Computed values

[DFT-LDA] rhombohedral BeHg3Te3S (R3m) (remark: doubtful: the gap is so narrow that the bands may be inverted): electron band mass = 0.04 m₀
[DFT (PBEsol)] La4Ni3PtO10 (P-1), -3% biaxial strain in the (001) plane, other dimensions held: magnetization M = 0.15 μB per atom